RhAg2Zn5 (I4/mmm, No. 139), (100) surface, 7.8 Å film; LDA (remark: doubtful: it includes the strain energy of another functional's geometry); γ_surf: 1.8 J m-2
CoCuSn4 (P4/mmm, No. 123), Mn_Cu defect, 1 in 4; LDA (remark: doubtful); total spin moment per cell: 2.81 μB
Au2Ag3 (R-3m, No. 166); PET-MAD-S 1.6 (machine-learned potential); E_form: 0.0 eV per atom
ScPd5Te (P4/mmm), Cl substituting for Te, 1 in 4; r2SCAN; electronic density of states near the Fermi level (within about 0.4 eV): 0.372 states/eV per atom